Computed values

## Si dangling bond (backed by three N) after F addition, near the Si3N4/GaN(1-100) interface, 5.0 Å into the a-Si3N4 from interface 2
HSE results
remark: one site in one model; shallow levels aren't counted; a lower structure may be missing
stable charge state across the GaN band gap: 0.00 e